First-principles data

When ordered Ba₀.₅Sr₀.₅Zr₀.₀₆₂₅Ti₀.₉₃₇₅O₃ (I4mm) is calculated with r2SCANh, the volume is 12.5 Å³/atom.
When perovskite SrBiO₃ is calculated with r2SCAN, an upper bound, the depth of the polar well is 0.0 meV per atom and the barrier to reversing the polarisation is 0.0 meV per atom.
When Ru16C (P-3m1) (no spin) is calculated with r2SCAN, the volume is 13.2 Å³/atom.
When N3 Pb1 Y4(101̄2) (P6₃/mmc) is calculated with r2SCAN, the work function is 2.89 eV.
We ran r2SCAN on I6 O18 Pd1 Rb2 (R3̄) and found that its energy of formation is -0.57 eV/atom.
We ran HSE06+D3 on PrTeI (Pmmn) and found that its volume is 39.3 Å³/atom.
We ran a learned potential (on structures that it relaxed and DFT didn't) on Hf3 Si1 (P4₂/n) (ion: He, by: interstitial, directions: 1) and found that its migration barrier for interstitial He along the easiest path, by a learned potential is 0.17 eV.
When a neutral vanadium-site vacancy in Ba1 Li2 Mn1 O8 V2 (P3̄) (V-rich) is calculated with r2SCAN+U, the defect formation energy is 10.09 eV.